Calculated properties

Within PBEsol on HSE06 geometries, F at the C position adjacent to vanadium at the Si position in 4H-silicon carbide (4H polytype, charge 0, spin 1, on the hexagonal site of Si and the quasi-cubic site of C, about Cs symmetry, nucleus: V with 1 F at 1.95 Å and 3 C at 1.99 to 2.01 Å, part of the defect and with the most spin) is found to have a N↑ − N↓ in the atom's Voronoi cell of 1.677 electrons.
Within r²SCAN on HSE06 geometries, the N_O-N_O associate in o-hafnium oxide (Pca21, No. 29) (charge -1, spin 1/2, on the O site with 3 Hf at a mean 2.10 Å and the O site with 4 Hf at a mean 2.18 Å, about C1 symmetry, nucleus: Hf with 6 O at 2.04 to 2.27 Å and 1 N at 2.17 Å, 2.17 Å from the atom with the most spin) (remark: this charge is never the stable one; the electron may be partly the host's own) is found to have a N↑ − N↓ in the atom's Voronoi cell of -0.007 electrons.